First-principles data

crystal & symmetry & system & theory & remark & result \\
\hline
TiSn2S3Se3 & P3m1 & Ga substituting for Sn (site 2 of 2), 1 in 8 & LDA & - & computed energy gap between occupied and unoccupied states 0.000 eV \\
Zr$_{4}$Al$_{2}$CO & P$\bar{3}$m1 & V$_\text{O}^{0}$, 32 atoms/cell & PBEsol & - & DOS within ~0.4 eV of E$_{F}$ 0.530 states/eV per atom \\
ordered Mg$_{0.5}$Cd$_{0.5}$Cl$_{2}$ & C2/m & - & PBE+D3(BJ) & - & bulk modulus B$_{0}$ 23 GPa \\
hcp scandium(10$\bar{1}$0) & P6$_{3}$/mmc & 17.2 Å thick film & r2SCAN+rVV10 & - & DOS within ~0.2 eV of E$_{F}$ 1.806 states/eV per atom \\
dilithium cuprate & Immm & Li$_\text{Cu}^{0}$, 25-atom supercell, elemental reference states & r2SCAN+D4 & doubtful: it includes the strain energy of another functional's geometry & formation energy E$_{f}$ -1.4 eV \\
Fe$_{3}$SSe$_{2}$ & P3m1 & - & PBE+D3(BJ) & - & DOS within ~0.4 eV of E$_{F}$ 1.020 states/eV per atom; spin polarization near the Fermi level -8.79 %; highest spin moment of any atom 2.379 μ_B \\
Al4AsSb3 & Cm & (010) surface, 10.7 Å film & LDA & - & conduction band minimum below the vacuum level 4.6 eV \\
NiAs-type platinum monobismuthide(10$\bar{1}$0) & - & 11.3 Å thick film & SevenNet-0 (machine-learned potential) & - & surface energy γ 0.5 J/m² \\
AgTiGe & - & thin (10$\bar{1}$0)-oriented layer, slab thickness of about 12 Å, indexed in the ordered cell, Ag atoms nearest the surface replaced with Tl & WC & - & magnetic moment per atom 0.0 μB/atom \\
Ga$_{6}$As$_{5}$Sb & P1 & V$_\text{As}^{0}$ (site 1 of 5), 24-atom supercell, elemental reference states & r2SCAN & - & formation energy E$_{f}$ 3.1 eV \\
manganese disulphide & P$\bar{1}$ & 2D sheet, 1 monolayer & PBE+D3(BJ) & - & energy of cleavage 0.4 J/m² \\
CoPtGeSi(010) & Pmc2$_{1}$ & 18.1 Å thick film & PBE & - & DOS within ~0.2 eV of E$_{F}$ 0.323 states/eV per atom \\
CdZnS2 & P3m1 & (11-20) surface, 9.8 Å film & PET-OMat-S (machine-learned potential) & - & surface energy γ 0.3 J/m² \\
Nb3CN2 & Amm2 & - & PET-OMAD-S (machine-learned potential) & - & bulk modulus B$_{0}$ 271 GPa \\
zinc-blende ZnS & F$\bar{4}$3m & As$_\text{S}$, 1 in every 16 substituted & PBEsol & - & lattice parameter along the a axis 5.374 Å; ⟨d⟩ from the doped site to its 4 NNs 2.372 Å; relative change in volume per atom 0.921 % \\
TiW2TaSi4 & Pmm2 & Zn substituting for Si (next to 6 Si, 2 Ta, 1 Ti and 3 W), 25% Zn & PBE & - & DOS within ~0.4 eV of E$_{F}$ 0.595 states/eV per atom \\
YSc$_{2}$In$_{2}$N$_{5}$ & C2/m & - & PBEsol & - & min. internuclear distance 2.214 Å \\
wurtzite BP & P63mc & (11-20) surface, 4.7 Å film & r2SCAN & - & conduction band minimum below the vacuum level 5.6 eV \\
Ga5PAs4 & R3m & - & PBEsol & without LO-TO splitting & highest optical phonon frequency at Γ 357 1/cm \\
HfTiZr2O8 & P1 & - & r2SCAN & doubtful: it includes the strain energy of another functional's geometry & excess enthalpy over a mechanical mixture of P21 HfZrO$_{4}$ and P21 TiZrO$_{4}$ -3.033 meV per atom \\
ScVC$_{2}$(11$\bar{2}$0) & R$\bar{3}$m & 4.6 Å thick film & WC & doubtful: it includes the strain energy of another functional's geometry & surface energy γ 3.1 J/m² \\
Cd2PI & P3m1 & (11-20) surface, 10.9 Å film & PBEsol & - & mean nearest-neighbor separation 2.568 Å; film thickness (nucleus to nucleus) 9.271 Å; min. internuclear distance 2.421 Å \\
Hf3CN2 & P-3m1 & O substituting for C, 1 in 4 & PBE & - & energy of substitution -2.6 eV \\
elemental ruthenium & - & thin (0001)-oriented layer, approximately 11 Å thick, with Pt on the outermost Ru sites & PBE & - & work function φ 5.4 eV \\